{"formula": "MgRhCu2", "sg": "P4/mmm", "xc": "r2SCAN+SOC", "volume [Å³ per atom]": 13.2}
{"formula": "ZrGe2C3", "sg": "Imm2", "case": "in the ZrSi2C3 lattice", "xc": "r²SCAN", "calculated bandgap [eV]": 0.87}
{"formula": "Bi4SeTe5", "sg": "C2/m", "xc": "rVV10", "volume [Å³ per atom]": 35.1}
{"formula": "Be2Ge2P3As", "sg": "C2", "xc": "r²SCAN", "average electron effective mass [m_0]": 0.35}
{"formula": "Mg3Cu6AlGa2", "sg": "C2/m", "xc": "LDA", "density of states within about 0.4 eV of the Fermi energy [states/eV per atom]": 0.246, "mixing energy relative to MgCu2Ga and MgCu2Al in the P4/mmm structure [meV/atom]": 5.090}
{"formula": "ordered W0.75Mo0.25Se2", "sg": "P-6m2", "case": "+2.4% (0001) biaxial strain", "xc": "rVV10", "E_strained − E_unstrained [meV/atom]": 14.89, "average of the two in-plane principal stresses (tension taken as positive) [GPa]": 4.487}
{"formula": "SrCuGe3", "sg": "I4mm", "xc": "rev-vdW-DF2", "minimum optical phonon frequency ω_min at the Γ point (imaginary modes negative) [cm-1]": 81.08}
{"formula": "NaSr2AcTe2Se2", "sg": "P2/m", "xc": "MS-B86bl", "volume [Å³ per atom]": 34.6}
{"formula": "Sr2Au", "sg": "I4/mcm", "xc": "HSE06", "density of states within about 0.2 eV of the Fermi energy [states/eV per atom]": 0.686}
{"formula": "NbRu", "sg": "Pmmn", "xc": "PBEsol", "density of states within about 0.2 eV of the Fermi energy [states/eV per atom]": 1.319, "avg. Fermi velocity v_F [10⁵ m/s]": 3.565}
{"formula": "GaAl3As3Sb", "sg": "Pmm2", "xc": "PBEsol", "remark": "doubtful", "average electronic part of the relative permittivity": 11.38, "average κ_L at room temperature [W/(m·K)]": 27.22, "Tr(κ_L)/3 at room temperature with zero isotopic mass variance [W/(m·K)]": 27.53, "long-wavelength refractive index n_∞ averaged over polarisation directions": 3.373}
{"formula": "NbIrAgAl", "sg": "F-43m", "xc": "HSE06", "compression modulus [GPa]": 204}